Computed values

Y$_{2}$Sb$_{2}$Te$_{3}$ in R$\bar{3}$m, No. 166 by r²SCAN+rVV10 → formation energy from the elements -0.32 eV/atom
SrTaNO$_{2}$ in Ima2, No. 46 by DFT-PBEsol → formation energy from the elements -2.52 eV/atom
La$_{2}$Co$_{3}$Ga in R$\bar{3}$m, No. 166 by DFT-PBEsol → formation energy from the elements -0.20 eV/atom
In6NP4As in P3m1 by DFT (LDA) (remark: doubtful: it includes the strain energy of another functional's geometry) → formation energy from the elements -0.13 eV/atom
YCuPb in P6$_{3}$/mmc, No. 194 by DFT-PBEsol → formation energy from the elements -0.40 eV/atom
W$_{2}$Cu$_{5}$Pt$_{7}$Au$_{2}$ in I$\bar{4}$2m, No. 121 by optB88-vdW (remark: doubtful: it includes the strain energy of another functional's geometry) → formation energy from the elements -0.06 eV/atom
BaTaP$_{2}$ in R$\bar{3}$m, No. 166 by WC (remark: doubtful: it includes the strain energy of another functional's geometry) → formation energy from the elements -0.81 eV/atom
W$_{3}$Ta$_{2}$NbAl$_{2}$ in Pm, No. 6 by rSCAN (remark: doubtful: it includes the strain energy of another functional's geometry) → formation energy from the elements -0.13 eV/atom
Zr$_{4}$Ti$_{4}$ZnAg$_{3}$ in I4mm, No. 107 by rVV10 → formation energy from the elements -0.07 eV/atom
Ta$_{2}$Fe$_{3}$Ni$_{4}$ in C2/m, No. 12 by SevenNet-l3i5 (machine-learned potential) → formation energy from the elements -0.22 eV/atom
Cu$_{5}$Co$_{3}$Ni$_{6}$ in Cm, No. 8 by DFT-r2SCAN → formation energy from the elements 0.08 eV/atom
Ge$_{2}$Te$_{5}$ in C2/m, No. 12 by BLYP (remark: doubtful: it includes the strain energy of another functional's geometry) → formation energy from the elements 0.05 eV/atom
SnMgS$_{2}$ in I$\bar{4}$2d, No. 122 by PET-MAD-S 1.6 (machine-learned potential) → formation energy from the elements -0.86 eV/atom
Ni3AgCu4In4 in P3m1 by DFT-PBEsol → formation energy from the elements 0.03 eV/atom
TaAuGa$_{2}$ in P4/mmm, No. 123 by DFT-PBEsol → formation energy from the elements -0.21 eV/atom
ordered Si$_{0.125}$Ge$_{0.875}$ in Cm, No. 8 by PET-OMAD-S (machine-learned potential) → formation energy from the elements 0.01 eV/atom